Calculated properties

Within r²SCAN ΔSCF on r²SCAN+rVV10 geometries, a surface Ta atom (bonded to 3 N, and to O and C of the adsorbate; level with the adsorbate-free surface's top heavy atom; Ta-N 2.22 to 2.27 Å, Ta-adsorbate O 2.09 Å, Ta-adsorbate C 2.36 Å) beside reacted acetic acid (split into C2H3O (on Ta), O (on Ta) and H (on Ta)) on bare θ-TaN(0001), ending in Ta (coverage 1.12 per nm²) (remark: its lab check passed, but had no case like this; the surface is metastable, as it has a lower form; other products may be lower) is found to have a core-level Ta 4f7/2 binding-energy shift (relative to the substrate's own line) of -0.23 eV, an initial-state part of the Ta 4f7/2 shift (relative to the substrate's own line) of 0.16 eV and a final-state (screening) part of the Ta 4f7/2 shift (relative to the substrate's own line) of -0.39 eV.